DFT results

Task: estimate the RPBE ΔSCF on r²SCAN+rVV10 geometries result for an O atom (bonded to C and Ge, and to Cu of the surface; O-C 1.43 Å, O-Ge 1.87 Å, O-surface Cu 2.04 Å) of intact adsorbed Ge(OMe)4 on clean Cu(111) surface (surface concentration Γ = 1.14 nm⁻²) (remark: its lab check passed, but had no case like this; at best metastable, as a reacted form is lower).
Answer: O 1s core-level binding energy (CLBE, Fermi-level reference, aligned to one measured peak) 531.11 eV

Q: What does harmonic transition-state theory on r²SCAN+rVV10//rev-vdW-DF2 give for the reaction SiH2Cl2* → SiHCl2* + H* on Si-terminated tetragonal WSi2(112) precovered with 9.6 CO per nm² (1.24 nm² cell) (remark: the same calculation in rev-vdW-DF2 missed its lab check on clean surfaces' barriers; the surface itself rearranges; the layer rearranges into a lower form than its reference; the layer has a lower arrangement that the search missed; counts from the reactant's rearranged layer; the top may be too high, as its layer is in a higher form than the reactant's; the search may have missed a lower arrangement of the layer; may include a further rebuilding of the surface; the layer is metastable; only an estimate, as no saddle converged)?
A: The log10 k<sub>fwd</sub> (s⁻¹) at 200 °C is -6.8, the log10 k<sub>fwd</sub> (s⁻¹) at 300 °C is -3.7 and the log10 k<sub>fwd</sub> (s⁻¹) at 400 °C is -1.4.

Q: What does rev-vdW-DF2 give for the splitting of surface-bound Rh(CH<sub>2</sub>CHCH<sub>2</sub>)(CO)<sub>2</sub> into surface-bound Rh(CH<sub>2</sub>CHCH)(CO)<sub>2</sub> and H on the Al/Rh-terminated (110) face of RhAl already carrying 15.8 adsorbed rhodium atoms per square nanometer (1.01 nm² surface supercell) (remark: this method missed its lab check on clean surfaces' barriers; it may split as it lands)?
A: The barrier height from the adsorbed reactant to the transition state is 0.24 eV.

Q: What does DFT-HSE06 give for an In vacancy near the Al<sub>2</sub>O<sub>3</sub>/cation-terminated In<sub>0.5</sub>Ga<sub>0.5</sub>As(001) interface (9.3 Å into the In0.5Ga0.5As from interface 2, the lower cation-terminated (001) face of In0.5Ga0.5As against Al2O3, at a site bonded to 4 As) (remark: one site in one model; a metastable level; the defect moves or rebonds away from this site; this method missed its lab check)?
A: The +3/+2 CTL relative to the In<sub>0.5</sub>Ga<sub>0.5</sub>As VBM is 0.41 eV, the (+3/+2) charge transition level below the CBM of In<sub>0.5</sub>Ga<sub>0.5</sub>As is 0.11 eV, the +3/+2 CTL referenced to the VBM of amorphous Al<sub>2</sub>O<sub>3</sub> is 2.28 eV, the separation between the amorphous Al<sub>2</sub>O<sub>3</sub> conduction-band edge and the +3/+2 trap level, E<sub>C</sub> − E<sub>t</sub> is 3.16 eV and the +1/-1 CTL relative to the In<sub>0.5</sub>Ga<sub>0.5</sub>As VBM is 0.47 eV.

Task: estimate the DFT-r2SCAN result for Cr migration by the vacancy mechanism in IrAl [Pm-3m] (on Ir's site, paired with a vacancy of Ir) (remark: not checked against measurements; the ideal crystal is unstable in this method; an upper bound; activation energies built on it missed their lab check).
Answer: migration barrier in all three dimensions 5.16 eV and highest transition-state energy among the impurity hops, referenced to the ground-state impurity–vacancy complex 2.83 eV

Q: What does r²SCAN on HSE06 geometries give for Mn on B's site in BN [F-43m] (charge -1, spin 5/2, about Td symmetry, nucleus: B with 4 N at 1.56 to 1.57 Å, 4.44 Å from the atom with the most spin, mean of 12 alike)?
A: The C<sub>Q</sub>(¹¹B) is 0.08 MHz and the site spin magnetisation (Voronoi-cell integration) is 0.000 electrons.

Task: estimate the rev-vdW-DF2//r²SCAN+rVV10 result for the removal of one surface atom as GeCl3(g) on Ge(111), each top Ge atom capped by one Cl, after adsorption of 6.4 Cl nm⁻² (surface unit cell of 1.25 nm²) (remark: not checked against measurements; a rebuilt layer, which a real surface needn't reach; an upper bound).
Answer: energy required for removal at the least strongly held site found, any ligands being taken from the surface 2.02 eV

Task: estimate the rev-vdW-DF2 result for Ru(dmpd)2 adsorbed on Ru(0001) precovered with 10.1 H per nm² (1.59 nm² cell, dmpd: 2,4-dimethylpentadienyl) (remark: the search may have missed a lower arrangement of the layer).
Answer: maximum Ru-C bond length within the adsorbate 2.50 Å and C–H bond length in the adsorbate 1.14 Å

Task: estimate the RPBE//rev-vdW-DF2 result for H<sub>2</sub>O* on CsCl-structured RuSi(110), Ru/Si-terminated, precovered with 14.4 Si nm⁻² (0.97 nm² surface supercell) (remark: the same calculation in rev-vdW-DF2 missed its lab check on clean surfaces; it binds differently on the clean surface).
Answer: ΔΔE_ads vs. clean surface (positive = weaker binding) 0.07 eV

Q: What does DD-PBE0 on HSE06 geometries give for a vacancy–tin defect pair (VSi–SnGe) in zinc-blende Si<sub>0.5</sub>Ge<sub>0.5</sub> (an ordered alloy, charge +1, spin 1/2, about Cs symmetry, nucleus: Si with 4 Ge at 2.39 to 2.42 Å, 6.01 Å from the atom with the most spin, mean of 2 alike) (remark: sensitive to the k-mesh)?
A: The site spin magnetisation (Voronoi-cell integration) is 0.020 electrons.

Q: What does DFT-r2SCAN give for an O vacancy near the interface of HfSiO4 on Si(001) (7.1 Å into the amorphous HfSiO4 from interface 1, the upper (001) face of Si against HfSiO4, at a site bonded to 2 Hf + 1 Si) (remark: one site in one model; one charge is only metastable; the same calculation in HSE06 missed its lab check)?
A: The defect level (+1/0) above E<sub>V</sub> of silicon is -0.08 eV.

Q: What does DFT-r2SCAN give for a hydroxyl's O at interstitial H (charge +1) in amorphous indium-gallium oxide (2:1 In:Ga) (remark: such values missed their lab check; a learned potential made the glass; some sites include a lasting rearrangement of the glass)?
A: The mean ¹⁷O abs(C_Q), 11 sites bonded to 3 In is 4.47 MHz, the mean absolute ¹⁷O NQCC (C_Q) for the 3 sites with a first coordination shell of 1 In and 1 Ga is 6.11 MHz and the mean absolute ¹⁷O NQCC (C_Q) for the 7 sites with a first coordination shell of 1 In and 2 Ga is 4.49 MHz.

Q: What does DFT-HSE06 give for a vacancy–oxygen defect pair (VAs–OAs) in GaAs (net spin moment: 0 μB for charge 0, 1 μB for charge -1) (remark: one charge is never the lowest (negative U); the same atoms are lower as another defect; such barriers missed their lab check, and real ones can be far lower)?
A: The ΔE<sub>b</sub> for electron capture, q = 0 (classical, from potential energy curves along the configuration coordinate) is 0.03 eV, the electron capture barrier from Marcus theory (initial charge state 0) is 0.03 eV and the non-radiative hole-capture barrier by Marcus theory, starting from charge state -1 is 0.51 eV.

Q: What does LAK on r²SCAN geometries give for a Zn atom (bonded to 4 O; 3.23 Å from the defect) at interstitial H (charge +1; as a hydroxyl; nearest metals Ga at 2.4 Å, Zn at 2.6 Å, Zn at 2.9 Å, Ga at 3.2 Å and Zn at 3.2 Å) in amorphous Ga-Zn oxide (Ga:Zn = 1:1) (remark: such values missed their lab check; a learned potential made the glass; includes a lasting rearrangement of the glass)?
A: The ⁶⁷Zn quadrupole coupling constant (C_Q) is -26.7 MHz.

Q: What does DFT-HSE06 give for a vacancy–silicon defect pair (VO–SiHf) in ordered Hf<sub>0.5</sub>Zr<sub>0.5</sub>O<sub>2</sub> [Pc] (polar orthorhombic phase, Hf and Zr in alternate (001) planes, charge -1, spin 1/2, on the O site with 2 Hf and 1 Zr at a mean 2.11 Å, about C1 symmetry, nucleus: O with 1 Si at 1.72 Å and 2 Zr at 2.09 to 2.22 Å, 1.72 Å from the atom with the most spin)?
A: The net p-electron spin within the atom's projector augmented-wave sphere is 0.015 electrons.

Q: What does a collision-limit estimate on PBE0-D3(BJ) give for the gas-phase reaction [Li(OtBu)]2 → 2 Li(OtBu) (remark: not checked against measurements)?
A: The upper-limit estimate of log10(k<sub>∞</sub> / s⁻¹) at T = 200 °C is -9.2, the upper-limit estimate of log10(k<sub>∞</sub> / s⁻¹) at T = 300 °C is -4.4 and the upper-limit estimate of log10(k<sub>∞</sub> / s⁻¹) at T = 400 °C is -1.0.

Task: estimate the HSE06 on r²SCAN geometries result for a Zn atom (bonded to 4 O; 3.68 Å from the defect) at an O vacancy (charge +2; the missing O was bonded to 1 Ga and 2 Zn; nearest metals Ga at 1.8 Å, Zn at 2.1 Å, Zn at 2.5 Å, Zn at 3.2 Å and Zn at 3.6 Å) in amorphous gallium-zinc oxide (1:5 Ga:Zn) (remark: such values missed their lab check; a learned potential made the glass).
Answer: ⁶⁷Zn quadrupole coupling constant (C_Q) -27.6 MHz

Q: What does HSE06 on r²SCAN+rVV10 geometries give for Tb-doped monoclinic Hf<sub>0.5</sub>Zr<sub>0.5</sub>O<sub>2</sub> (P21/c) with Tb on 12.5% of cation sites and charge-compensating vacancies on 3.12% of O sites (unstressed, disorder represented by a single Hf<sub>14</sub>Zr<sub>14</sub>Tb<sub>4</sub>O<sub>62</sub> quasirandom cell) (remark: not checked against measurements)?
A: The energy relative to the polar orthorhombic Pca2_1 phase is -37.4 meV per formula unit.

Q: What does HSE06 on r²SCAN geometries give for a Ga atom (bonded to 4 O at 1.80 to 1.93 Å) in amorphous gallium-zinc oxide (5:1 Ga:Zn) (quenched, defect-free, sample ID 6) (remark: such values missed their lab check; a learned potential made the glass)?
A: The C_Q(⁷¹Ga) is -24.8 MHz.

Q: What does DFT-HSE06 give for Se replacing one S atom in isolated 1L pentagonal PdS<sub>2</sub> (remark: a hybrid suits the metal reservoir poorly; not checked against measurements)?
A: The formation energy of the neutral defect relative to solid Se and α-S is 0.05 eV.

Q: What does r²SCAN+rVV10 in VASP give for WF<sub>6</sub> on alpha-cristobalite SiO<sub>2</sub>(101) bearing 4.9 surface NH<sub>2</sub> groups per nm² (molecular adsorbate, areal density 0.61 nm⁻²) (remark: not checked against measurements; the surface is metastable, as it has a lower form)?
A: The ΔE<sub>ads</sub> (negative means binding) is -0.94 eV.

Task: estimate the DFT-HSE06 result for Cl on O's site next to N on O's site in monoclinic ZrO2 [P21/c] (charge -1, spin 1/2, on the O site with 4 Zr at a mean 2.21 Å and the O site with 3 Zr at a mean 2.09 Å, about C1 symmetry, nucleus: Zr with 7 O at 2.04 to 2.31 Å, 3.27 Å from the atom with the most spin) (remark: hardly checked against measurements for such a metal; the orbital term is left out, and may be large; the isotropic part lacks core polarization).
Answer: Zr-91 spin-dipolar hyperfine constant A<sub>dip</sub> (A∥ = A<sub>iso</sub> + 2A_dip) -0.69 MHz

Q: What does DFT-r2SCAN give for a Ga atom (bonded to 5 O; 2.38 Å from the defect) at an O vacancy holding two H (charge +2; as one H on metal and a hydroxyl; the missing O was bonded to 3 In; nearest metals In at 2.1 Å, In at 2.1 Å, In at 2.2 Å, In at 3.0 Å and In at 3.5 Å) in amorphous In-Ga-Zn-O (In:Ga:Zn = 4:1:1) (remark: such values missed their lab check; a learned potential made the glass; the structure isn't a minimum in HSE06)?
A: The C_Q(⁷¹Ga) is 12.3 MHz and the η<sub>Q</sub> is 0.27.

Task: estimate the DFT-r2SCAN result for an In atom (bonded to 6 O at 2.02 to 2.50 Å) in amorphous indium-gallium oxide (1:2 In:Ga) (quenched, defect-free, sample ID 7) (remark: such values missed their lab check, which had only other elements; a learned potential made the glass).
Answer: QCC C_Q for In-115 287 MHz and η<sub>Q</sub> 0.85